Computed values

Crystal; Symmetry; System; Functional; Result
AlGaSc2N4; P4/mmm; (110) surface plane, 6.5 Å thick film; DFT-PBEsol; "⟨dNN⟩ 2.067 angstrom; film thickness t from the outermost nuclear positions 4.365 angstrom; minimum interatomic distance 1.943 angstrom"
WMoSe2Te2; Pmn21; sheet, 1 layer; r2SCAN+D3(BJ); "⟨dNN⟩ 2.614 angstrom; height difference Δz between the highest and lowest atoms 3.921 angstrom; a-axis length 3.386 angstrom; b-axis length 6.122 angstrom"
NbZrC2; R-3m; (10-10) surface plane, 4.6 Å thick film; DFT-PBEsol; "⟨dNN⟩ 2.083 angstrom; film thickness t from the outermost nuclear positions 3.523 angstrom; minimum interatomic distance 1.991 angstrom"
ZrMoS4; Pmmn; sheet, 1 layer; PBE+D3(BJ); "⟨dNN⟩ 2.450 angstrom; height difference Δz between the highest and lowest atoms 3.206 angstrom; a-axis length 3.315 angstrom; b-axis length 5.863 angstrom"
chromium(II) iodide (CrI2); Cmc21; 2D sheet, 2 ML; PBE+D3(BJ); "⟨dNN⟩ 2.741 angstrom; height difference Δz between the highest and lowest atoms 9.928 angstrom; average layer spacing d_avg 6.632 angstrom"
scandium oxide (Sc2O3); R-3c; (0001) surface plane, 9.4 Å thick film; DFT-PBEsol; "⟨dNN⟩ 2.022 angstrom; film thickness t from the outermost nuclear positions 7.036 angstrom; minimum interatomic distance 1.944 angstrom"
AlInNSb; R3m; (11-20) surface plane, 3.8 Å thick film; DFT (LDA); "⟨dNN⟩ 2.055 angstrom; film thickness t from the outermost nuclear positions 3.166 angstrom; minimum interatomic distance 1.788 angstrom"
HgMg3STe3; P3m1; (11-20) surface plane, 4.5 Å thick film; DFT-PBEsol; "⟨dNN⟩ 2.596 angstrom; film thickness t from the outermost nuclear positions 3.030 angstrom; minimum interatomic distance 2.374 angstrom"
nickeline (nickel arsenide); -; (11-20) surface plane, 3.6 Å thick film; DFT-PBE; "⟨dNN⟩ 2.336 angstrom; film thickness t from the outermost nuclear positions 2.328 angstrom; minimum interatomic distance 2.336 angstrom"
Al3NP2; P3m1; (11-20) surface, 7.2 Å film; DFT-PBEsol; "⟨dNN⟩ 2.090 angstrom; film thickness t from the outermost nuclear positions 6.295 angstrom; minimum interatomic distance 1.814 angstrom"
AlAg; R-3m; (11-20) surface plane, 5.9 Å thick film; DFT-PBE; "⟨dNN⟩ 2.665 angstrom; film thickness t from the outermost nuclear positions 4.351 angstrom; minimum interatomic distance 2.636 angstrom"
ordered InSe0.5S0.5; R3m; 2D sheet, 2 ML; PBE+D3(BJ); "⟨dNN⟩ 2.593 angstrom; height difference Δz between the highest and lowest atoms 13.46 angstrom; average layer spacing d_avg 8.188 angstrom"